Calculated properties

r²SCAN+U gives HfO5Ti2 [Cmcm, no. 63] a maximum atomic magnetic moment μ_max of 0.69 μ_B, a saturation magnetisation μ_0M_s of 0.00 T and a lowest energy among non-FM spin configurations, referenced to FM of -6 meV per magnetic atom. r2SCAN predicts that LaPd6Si3 [P2_1/m, no. 11] has an atomic volume of 16.3 Å^3/atom. r2SCAN gives Ge2ScW [Cmmm, no. 65] a net magnetic moment μ of 0.00 Bohr magnetons per atom. HSE06 gives GeP2Sr5 [P2_1/c, no. 14] an atomic volume of 33.1 Å^3/atom. r2SCAN gives CrIr [P-6m2] a ρ of 14.76 g/cm3, a formation energy ΔE_cp relative to the most competing phases of 108 meV atom⁻¹, an atomization energy per atom of 5.45 eV/atom and a total density of states (TDOS) at E_F of 0.78 per eV per atom. r2SCAN predicts that CoGaGe2 [Cmcm, no. 63] has an E_f of 0.06 eV/atom. r2SCAN gives Cr7Ge [P4/mmm] a ρ of 6.94 g/cm3, an atomization energy per atom of 3.52 eV/atom and a total density of states (TDOS) at E_F of 0.434 per eV per atom. r²SCAN+rVV10 predicts that Sb2SiTe5 [P-1] has an atomic volume of 32.6 Å^3/atom.